Simulation summary

When Mo4Zr3Hf3N6S8Br4F2 [P3] (element: Hf) is calculated with r2SCAN, initial state alone, the site-averaged Hf 4f7/2 BE (initial-state approximation) is 13.93 eV and the range of initial-state Hf 4f7/2 binding energies across sites is 0.00 eV.